First-principles data

Task: estimate the VASP (PBE, half hole) result for a surface with H$_3$CO–Si(O)(O)–Si–Cl dimers under −0.5% strain.
Answer: ΔBE(Si 2p, right atom) 1.00 eV

Task: estimate the Quantum ESPRESSO (PBE, equivalent core) result for H-Si-NH-Si-Cl dimer structure.
Answer: ΔBE(Si 2p, right atom) 1.47 eV